Simulation summary

Within DFT (r2SCAN), Mg substituting for Li in LiNi2P2 (space group I4/mmm) (1 in 5) is found to have an energy of substitution of 0.22 eV.
Within DFT (PBEsol), V(Rb) (q = 0) in rubidium selenide Rb2Se5 (space group C2/m, No. 12) (in the selenium-rich limit, using a cell of 28 atoms) is found to have a defect formation enthalpy ΔHf of 0.63 eV.
the ytterbium bromide YbBr2 (space group Pbcn, No. 60) was studied in TM (remark: 4f levels left out), where its calculated Eg^dir equals 4.448 eV.
Within SG4, S(Se) (q = 0) in MgS2SeZn2 (space group Cm, No. 8) (36-atom cell, chemical potentials of the pure elements) is found to have a defect formation enthalpy ΔHf of -0.24 eV.